trivalent Si center back-bonded to two N atoms and one O atom near the Si(001)/Si$_{4}$O$_{5}$N$_{2}$ interface, 4.1 Å into the amorphous Si4O5N2 from interface 1, total charge 0, reaction: Si-H + H2O → Si-OH + H2 by DFT (r2SCAN) (remark: one path at one site in one model; an end point may not be fully relaxed; more than one step, with one saddle converged; not checked against measurements) → energy of the transition state with respect to a lone neutral passivated site and a free H$_{2}$O molecule -0.25 eV
P substituting for Ru at the metastable form of the coincidence interface of RuAl(110) with O-terminated α-quartz SiO2(0001), Γ = 1/1.26 atoms/nm², 10:6 interface supercell, twisted by 0°, SiO$_{2}$ lattice strained 1.1% and -1% by DFT (PBEsol) (remark: the same calculation in r2SCAN missed its lab check; an idealized interface, with no sites tried inside the SiO2; the partner has distorted; the clean interface may be only metastable; the interface was relaxed in a higher electronic state; the conductor would break within itself first; the fracture surfaces are metastable; the bare oxygen-rich face may have a lower form) → Δ(2γ_int) per solute atom in the Rice-Wang model, solute on the RuAl fracture surface (negative = embrittling) -0.15 eV
am-InGaZnO$_{4}$, In atom (with a share of the trapped electrons; neighbours O at 2.19, 2.20, 2.23, 2.24 and 2.28 Å; nearest metal Ga at 2.95 Å; 1.85 Å from the defect) at an O vacancy (charge 0; the missing O was bonded to 3 In and 1 Ga; nearest metals Ga at 1.4 Å, In at 1.9 Å, In at 2.2 Å, In at 2.6 Å and Ga at 3.4 Å) by DFT (r2SCAN) (remark: such values missed their lab check, which had only other elements; a learned potential made the glass; the sign means little, as η is near 1) → ¹¹⁵In quadrupolar coupling constant C_Q 72 MHz, η (EFG) 0.85
Mo (Im-3m), Ti migration by the vacancy mechanism, on Mo's site, paired with a vacancy of Mo by PBEsol on r2SCAN geometries (remark: not checked against measurements) → migration barrier in all three dimensions 1.33 eV, energy of the highest solute–vacancy exchange transition state above the lowest-energy solute–vacancy pair 1.17 eV, E$_{b}$(solute–vacancy), with E$_{b}$ > 0 for attraction -0.06 eV
bare ruthenium(0001), reaction SiMe2Cl2 → C2H5Cl2Si* + H* (by C-H scission; SiMe2Cl2 = dichlorodimethylsilane), at a gas pressure of 10 Pa, in a 1.01 nm² simulation cell by transition-state theory on r2SCAN+rVV10 (remark: this method missed its lab check on sticking probabilities; assumes that the H is carried off) → log10 of the site-normalized net reaction rate in s⁻¹ at 150 °C, with competing channels neglected 4.3, log10 of the site-normalized net reaction rate in s⁻¹ at 250 °C, with competing channels neglected 4.2, log10 of the site-normalized net reaction rate in s⁻¹ at 350 °C, with competing channels neglected 3.8, log10 of the site-normalized net reaction rate in s⁻¹ at 450 °C, with competing channels neglected 3.4
the aqueous cleavage of the Si-O bond of Si(CH3)-O at a corner of the cage Si4O6, whose other corners bear H (a cluster model of a low-k organosilicate) by HF with H3O⁺, 3 further explicit waters, etchant at 1 mol/L, its parts already together, associative path by LC-ωPBE-D3(BJ)/SMD//B3LYP-D4 (remark: this method missed its lab check) → ΔG of the reactant complex vs. separated reactants (25 °C) 34.0 kJ mol⁻¹, Gibbs free energy of the intermediate (adduct) relative to the separated reactants at 25 °C 72.0 kJ mol⁻¹, Gibbs free energy ΔG at 25 °C of the second transition state, involving cleavage of the Si–O bond and 2 hydrogen transfers, referenced to infinitely separated reactants 76.4 kJ mol⁻¹, relative free energy of the product complex (PC) at 25 °C, with the sum of the isolated reactants set to zero -44.5 kJ mol⁻¹
monoclinic HfO$_{2}$ (P2$_{1}$/c, #14), C interstitial, μ$_{tot}$(q = +3) = 1 μB, μ$_{tot}$(q = +2) = 0 μB, q = +3 in a metastable atomic configuration by DD-r2SCAN (remark: one charge is never the lowest (negative U)) → (2+/3+) level relative to the valence band maximum 1.29 eV, (2+/3+) level's depth below the conduction band minimum 5.29 eV
unpassivated TiC(100) surface, etch step Cl2(g) → 2 Cl (each on 1 Ti) (Cl2 breaking its Cl-Cl bond), surface unit cell of 1.21 nm² by RPBE//r2SCAN+rVV10 (remark: not checked against measurements) → product energy with respect to the separated reactants -1.80 eV